First-principles data

[r2SCAN] monoclinic vanadium nickel silicide V₂NiSi₂ [C2/m]: lattice constant a = 9.256 Å, lattice constant b = 3.543 Å, lattice constant c = 8.663 Å, density = 5.743 g/cm³, mean distance to the nearest neighbour = 2.295 Å, β of the conventional cell = 118.1 °
[PET-OMat-S (machine-learned potential)] tetragonal Y₃Ru₂In intermetallic [P4/mmm]: volume = 22 Å³/atom
[r2SCAN] ZrPdSn [Pnma], (010) surface, 9.0 Å film: work function = 4.4 eV
[PBEsol] orthorhombic Ag₂ZnGeSe₄ [Fmm2]: volume = 24 Å³/atom
[HISS] orthorhombic chromium aluminum selenide CrAlSe₃ [Cmc2₁], neutral V_Al, 30-atom host supercell (remark: doubtful): calculated widest gap near the Fermi level = 0.594 eV, calculated gap between filled and empty levels = 0.594 eV, net spin moment of the cell = 15 μB, largest spin moment on one atom = 3.187 μB
[HSE06] tetragonal Pt₄NiAu intermetallic [P4/mmm], (110) surface plane, d_slab = 7.8 Å: density of states within about 0.2 eV of the Fermi level = 0.419 states/eV per atom, spin polarisation near the Fermi level = -7.68 %, largest spin moment on one atom = 1.456 μB
[r2SCAN+SOC] tetragonal cadmium tin telluride CdSn₃Te₄ [P4/mmm] (remark: doubtful): density of states within about 0.4 eV of the Fermi level = 0.157 states/eV per atom
[HSE06] tetragonal lanthanum iridium copper arsenide La₂Ir₄CuAs₃ [P4̄m2], neutral V_As (4-fold site), 40-atom host supercell: density of states within about 0.4 eV of the Fermi level = 0.306 states/eV per atom
[r2SCAN] tetragonal gold aluminum sulfide AuAlS₂ (101) surface [P4₂/m], d_slab = 12.5 Å: surface energy = 0.4 J/m2
[PET-MAD-S 1.6 (machine-learned potential)] Hf3PtCu2Zn3 [P-62m] (remark: doubtful: it relaxed to a cell whose proportions differ from the given one's by over 8%): shear modulus (Hill average) = 44.89 GPa, Young's modulus (Hill average) = 121.3 GPa, elastic constant C11 = 195.1 GPa, elastic constant C12 = 85.23 GPa, elastic constant C13 = 127.3 GPa, elastic constant C33 = 149.6 GPa
[r2SCAN] MgAl2Se4 [I-4], Sb substituting for Se, 1 in 20: net spin moment of the cell = 1 μB, largest spin moment on one atom = 0.354 μB
[r2SCAN] rhombohedral Sc₃Rh₄Zn intermetallic [R3̄m], Hf_Sc (14-fold site), substitution level 1/12: substitution energy = -0.1 eV